According to DD-RSH-CAM, a Co(C) center in 4H-SiC (space group #186) (on the 2a site with 4 Si neighbours at a mean 1.89 Å) (remark: a further charge may be stable; this method missed its lab check) has a highest stable charge state of 3 e and a lowest stable charge state of -1 e.
At the HSE06 level, a P(i) center in triclinic ordered Hf0.5Zr0.5O2 (space group #2) (an ordered alloy) (remark: a lower state may be missing; this method missed its lab check) shows a highest stable charge state of 5 e and a lowest stable charge state of -3 e.
At the HSE06 level, a Ni(i) center in hexagonal La2O3 (space group #164) (remark: a lower state may be missing; a charge may not be stable; the carriers may be the host's own; a further charge may be stable; this method missed its lab check) shows a highest stable charge state of 4 e.
According to HSE06, a Cr(i) center in ferroelectric orthorhombic HfO2 (remark: a lower state may be missing; a further charge may be stable; a charge may not be stable; the carriers may be the host's own; this method missed its lab check) has a highest stable charge state of 5 e.
At the HSE06 level, Y-for-Mo substitution in a freestanding 2H-phase MoS2 monolayer (remark: a further charge may be stable) shows a most positive stable charge state of 0.00 e and a most negative stable charge state of -2 e.
At the r2SCAN+rVV10 with HSE06 band edges level, a Zn(i) center in α-As2Te3 (space group #12) (remark: a lower state may be missing; this method missed its lab check) shows a highest stable charge state of 2 e and a lowest stable charge state of 0.00 e.
At the r2SCAN+rVV10 with HSE06 band edges level, a Mo(i) center in monoclinic As2Se3 (remark: a lower state may be missing) shows a highest stable charge state of 3 e and a lowest stable charge state of -2 e.
At the r2SCAN with HSE06 band edges level, an As(Ba) center in tetragonal BaTiO3 (space group #99) (remark: the perfect host is probably unstable at 0 K; a charge may not be stable; the carriers may be the host's own; a further charge may be stable) shows a highest stable charge state of 3 e.
According to r2SCAN with HSE06 band edges, interstitial H in α-Si3N4 (space group P31c) (remark: a lower state may be missing) has a highest stable charge state of 1 e and a lowest stable charge state of -1 e.
At the r2SCAN+rVV10 with HSE06 band edges level, an Al(i) center in γ-InSe (remark: a lower state may be missing; a further charge may be stable; the guest may have taken a host atom's site) shows a highest stable charge state of 1 e.
According to r2SCAN with HSE06 band edges, a Mo(i) center in beta-Ga2O3 (space group #12) (remark: a lower state may be missing; a further charge may be stable) has a highest stable charge state of 6 e and a lowest stable charge state of 1 e.
At the HSE06 level, Mo on Zr's site in ZrO2 (space group Pca21) shows a highest stable charge state of 2 e.
At the r2SCAN+rVV10 with HSE06 band edges level, a C(P) center in InP (remark: this method missed its lab check) shows a highest stable charge state of 0.00 e and a lowest stable charge state of -1 e.
According to HSE06, a substitutional Cu impurity at the B site in c-BN (remark: this method missed its lab check) has a highest stable charge state of 1 e and a lowest stable charge state of -2 e.
At the r2SCAN with HSE06 band edges level, a Mn(i) center in AlN (remark: a lower state may be missing; a further charge may be stable; a charge may not be stable) shows a highest stable charge state of 4 e.
According to r2SCAN with HSE06 band edges, a Mg(i) center in CuAu-I Ga0.5Al0.5As (an ordered alloy) (remark: a further charge may be stable; a lower state may be missing) has a highest stable charge state of 2 e.
According to r2SCAN with HSE06 band edges, a P(Sc) center in monoclinic ordered Sc0.125Al0.875N (space group #8) (an ordered alloy) (remark: a further charge may be stable) has a highest stable charge state of 2 e and a lowest stable charge state of 0.00 e.
According to DD-RSH-CAM, Sn on As's site in zinc-blende AlAs (space group F-43m) (remark: a charge may not be stable; this method missed its lab check) has a highest stable charge state of 2 e.
At the HSE06 level, a Cd(Ta) center in B-Ta2O5 (remark: a further charge may be stable) shows a highest stable charge state of 3 e and a lowest stable charge state of -3 e.
According to r2SCAN+rVV10 with HSE06 band edges, a Fe(i) center in hexagonal CdS (remark: a lower state may be missing; a further charge may be stable) has a highest stable charge state of 2 e and a lowest stable charge state of 0.00 e.
At the HSE06 level, vanadium substituting for Ge in cristobalite-like GeSe2 (space group #122) (remark: a further charge may be stable; a charge may not be stable; this method missed its lab check) shows a highest stable charge state of 1 e.
According to DD-RSH-CAM, a W(Mg) center in rutile MgF2 (space group #136) (remark: a further charge may be stable; the carriers may be the host's own; a charge may not be stable) has a highest stable charge state of 4 e.
At the DD-RSH-CAM level, an Y(B) center in cubic BP (remark: a charge may not be stable) shows a highest stable charge state of 2 e.
At the HSE06 level, a Si(Te) center in ZnTe (remark: a further charge may be stable) shows a highest stable charge state of 0.00 e and a lowest stable charge state of -2 e.
At the r2SCAN with HSE06 band edges level, a Na(Ce) center in ceria (CeO2) (remark: a further charge may be stable) shows a highest stable charge state of 1 e and a lowest stable charge state of -3 e.
At the DD-RSH-CAM level, Ru on W's site in 2H-WS2 (space group P63/mmc) shows a highest stable charge state of 1 e.
At the HSE06 level, a Sb(In) center in c-In2O3 (on the 8a site with 6 O neighbours at a mean 2.18 Å) (remark: a further charge may be stable) shows a highest stable charge state of 2 e and a lowest stable charge state of 0.00 e.
At the HSE06 level, a F(Si) center in Si shows a highest stable charge state of 1 e and a lowest stable charge state of -1 e.
At the DD-RSH-CAM level, an As(O) center in wurtzite BeO (space group #186) (remark: a further charge may be stable; this method missed its lab check) shows a highest stable charge state of 5 e and a lowest stable charge state of -1 e.
At the dielectric-dependent range-separated hybrid r2SCAN level, N on Se's site beside N on Se's site in the same plane in free-standing monolayer 2H-WSe2 shows a most positive stable charge state of 0.00 e and a most negative stable charge state of -2 e.
At the HSE06 level, W on Ga's site in GaAl7N8 (space group Cm) (an ordered alloy) shows a highest stable charge state of 3 e.
At the DD-RSH-CAM level, a Ce(In) center in rhombohedral ZnInGaO4 (space group #160) (remark: a further charge may be stable; not checked against measurements) shows a highest stable charge state of 1 e and a lowest stable charge state of 0.00 e.